First-principles data

Formula, Symmetry, Functional, Volume [Å³ per atom]
Al2 C2 Cr3 Ta1, "P3m1, no. 156", MS-PBEl, 12